Computed values

Calculations on Cs$_3$MgInSn$_3$ [Pmn2$_1$] with PBE yield a net magnetic moment μ of 0.00 μB per atom.

Calculations on MoGa$_4$ [F$\bar{4}$3m] with r2SCAN yield a net magnetic moment μ of 0.00 μB per atom.

Calculations on double perovskite strontium iron tungstate with PBE yield a net magnetic moment μ of 0.40 μB per atom.

Calculations on Mn$_2$RuBr$_7$ [C2/m] with r2SCAN yield a net magnetic moment μ of 0.00 μB per atom.

Calculations on CsTlF3 [I4/m] with r²SCAN+rVV10 yield a net magnetic moment μ of 0.00 μB per atom.

Calculations on AgCrOF$_5$ [Cm] with r2SCAN yield a net magnetic moment μ of 0.00 μB per atom.

With r2SCAN, we obtain for Cs2KPbF6 [Fm-3m] a net magnetic moment μ of 0.00 μB per atom.

With r2SCAN, we obtain for tribasic sodium phosphate [P$\bar{4}$3n] a net magnetic moment μ of 0.00 μB per atom.

With HSEsol, we obtain for RbCdSb [P6$_3$/mmc] a net magnetic moment μ of 0.00 μB per atom.

With r²SCAN+U, we obtain for Ni3Mn4F14 [C2/m] a net magnetic moment μ of 0.67 μB per atom.

With r²SCAN+U, we obtain for Na$_3$Ni$_3$MnO$_8$ [C2/m] (remark: the magnetic order is undecided) a net magnetic moment μ of 0.27 μB per atom.

With r²SCAN+rVV10, we obtain for NaBeAs [P4/nmm] a net magnetic moment μ of 0.00 μB per atom.

With PBE, we obtain for Ca$_3$Pu$_2$As$_3$ [P6$_3$/mcm] a net magnetic moment μ of 1.61 μB per atom.

Calculations on Lu$_5$Ni$_2$Sb [I4/mcm] with r2SCAN yield a net magnetic moment μ of 0.00 μB per atom.

Calculations on Ca2BN2(N3) [C2/m] with r²SCAN+rVV10 yield a net magnetic moment μ of 0.00 μB per atom.

With r2SCAN, we obtain for Ba$_6$N$_3$I$_2$Cl [P$\bar{3}$m1] a net magnetic moment μ of 0.00 μB per atom.